Task: estimate the HSE06+MBD-FI (on r²SCAN+D4's structures) result for 1T-HfS2 (P-3m1) (scheme: MBD-FI, parts: layers).
Answer: exfoliation energy in HSE06+MBD-FI 13.7 meV/Å²